cubic Laves phase Al2La, germanium on the aluminum site, 1 out of 16 by GGA-PBEsol -> D(E) averaged from about 0.4 eV below to about 0.4 eV above EF 0.622 states/eV per atom
romarchite (SnO), phosphorus on the tin site, 1 out of 16 by optB88-vdW -> D(E) averaged from about 0.4 eV below to about 0.4 eV above EF 0.086 states/eV per atom
Cu4Sc3Si4 (space group C2/m, #12) by TM -> D(E) averaged from about 0.4 eV below to about 0.4 eV above EF 0.261 states/eV per atom
WMoSr2O6 (space group C2/m, #12) by r²SCAN -> D(E) averaged from about 0.4 eV below to about 0.4 eV above EF 0.358 states/eV per atom